formula, symmetry, system, functional, remark, result, experiment
TlSe-type In₀.₅Ga₀.₅Te, No. 140, -, r2SCAN+rVV10, -, theoretical density 6.12 g/cc; cohesive energy 3.02 eV/atom; electronic density of states at the Fermi level N(E_F) 0.05 per eV per atom, -
rhombohedral Au6 O1 Rb12 (101̄1), No. 148, -, r2SCAN+rVV10, perhaps lowered by a distortion, surface formation energy 0.18 J m-2, -
VO₂(B), No. 12, (001) face, DFT-r2SCAN, -, surface formation energy 0.58 J m-2, -
AlB2-type ZrB₂, No. 191, -, DFT-r2SCAN, -, incompressibility 243 GPa, bulk modulus = 215 GPa (AlB2 type)